PBEsol+DMFT predicts that SrMnZrN3 (P21/m) has a largest persistent d-electron local moment in the paramagnet of 1.743 μ_B and a maximum instantaneous local moment of a d shell of 2.486 μ_B.

vdW-DF gives the (11-20) surface plane of Ti4Ru (R-3m) (t_film = 4.4 Å) an electron work function of 3.61 eV.

DFT (LDA) predicts that a (110) film of ZrTe (about 10 Å thick, with S for the outermost Te) has an electron work function of 3.89 eV.

v2-sregTM predicts that the (10-10) surface plane of delta-Pd2Al3 (t_film = 10.9 Å) has an electronic density of states near the Fermi level (within about 0.2 eV) of 0.385 states/eV per atom.

SCAN predicts that RbK3Na2Li2Te4 (Fmm2) (remark: doubtful: it includes the strain energy of another functional's geometry) has an E_form of -1.18 eV per atom.

hybrid DFT (HSE06) gives Ge substituting for Ni (site 1 of 3) in MgNi2O4 (C2/m) (1 in 8) a net magnetic moment of the simulation cell (spin only) of 8 μ_B and a largest atomic spin magnetic moment of 1.718 μ_B.

r2SCANh predicts that Al2TaNbO8 (P2) has an optical absorption threshold at 10 per micron of 5.071 eV, a reflectance (589 nm) of 13.14 %, an index of refraction n for 589 nm light of 2.137, an extinction coefficient κ (λ = 589 nm) of 0.000, an index of refraction n for 193 nm light of 2.591 and an extinction coefficient κ (λ = 193 nm) of 1.136.

DFT (PBEsol) gives the (100) surface of Ti4Nb2CN5 (C2/m) (9.1 Å film) a computed band gap of 0.00 eV.

DFT (r2SCAN) predicts that the (100) surface of Ta4Pt (I4/m) (3.5 Å film) has a γ_surf of 2.48 J/m2.

MS-B86bl predicts that vanadium-site K (K_V) in CsCl-type VRu (1 out of 16) has a substitution energy of 5.90 eV.

r2SCAN+rVV10 gives the (11-20) surface plane of HfAuIn (P-6m2) (t_film = 11.7 Å) an electronic density of states near the Fermi level (within about 0.2 eV) of 0.682 states/eV per atom.

hybrid DFT (HSE06) gives the (110) surface plane of Zr3GaN (Cmcm) (t_film = 12.9 Å) an electronic density of states near the Fermi level (within about 0.2 eV) of 0.570 states/eV per atom.